Simulation summary

DFT (LDA) predicts that Hf$_3$WAl$_2$C$_2$ [P3m1] has a N(E) within ~0.4 eV of E$_F$ of 0.353 states/eV per atom. DFT (LDA) predicts that $\mathrm{Fe_{Ni}}$ in orthorhombic nickel monogermanide (dopant: Fe, 6.25%) has a N(E) within ~0.4 eV of E$_F$ of 0.339 states/eV per atom. DFT-PBEsol predicts that Th$_3$B$_2$C$_3$ [P2/m] has a N(E) within ~0.4 eV of E$_F$ of 0.411 states/eV per atom. DFT-r2SCAN gives N substituting for H in epsilon-ZrH2 [I4/mmm] (1 in 32) a N(E) within ~0.4 eV of E$_F$ of 0.278 states/eV per atom.